First-principles data

| Formula | Space group | Theory | Result |
|---|---|---|---|
| Y₂IrPdIn₄ | Amm2 | r2SCAN meta-GGA | density of states at the Fermi energy including spin-orbit interaction 0.51 per eV per atom |
| Mg₆Pt₂Au | P3̄m1 | r2SCAN meta-GGA | density of states at the Fermi energy including spin-orbit interaction 0.32 per eV per atom |
| Sc₆WBi₂ | P6̄2m | r2SCAN meta-GGA | density of states at the Fermi energy including spin-orbit interaction 0.35 per eV per atom |
| CrPa4O10 | P-1 | r2SCAN meta-GGA | density of states at the Fermi energy including spin-orbit interaction 0.64 per eV per atom |
| Ca₄IrPd | C2/c | r2SCAN meta-GGA | density of states at the Fermi energy including spin-orbit interaction 0.41 per eV per atom |
| PdIrSbO₆ | P3̄1c | r2SCAN meta-GGA | density of states at the Fermi energy including spin-orbit interaction 0.28 per eV per atom |
| PuHI | P4/nmm | r2SCAN+rVV10 | density of states at the Fermi energy including spin-orbit interaction 0.88 per eV per atom |
| ScMg2Bi | P4/mmm | r2SCAN meta-GGA | density of states at the Fermi energy including spin-orbit interaction 0.69 per eV per atom |
| Sr2LaPtO6 | P21/c | r2SCAN meta-GGA | density of states at the Fermi energy including spin-orbit interaction 0.50 per eV per atom |
| V₆W₃Ru | P2₁/m | r2SCAN meta-GGA | density of states at the Fermi energy including spin-orbit interaction 0.60 per eV per atom; cohesive energy with SOC 5.84 eV per atom |
| BaAu₂InSe₄ | I222 | r2SCAN+rVV10 | density of states at the Fermi energy including spin-orbit interaction 0.31 per eV per atom |
| Fe₂Sb₃Te | Pm | r2SCAN meta-GGA | density of states at the Fermi energy including spin-orbit interaction 0.30 per eV per atom |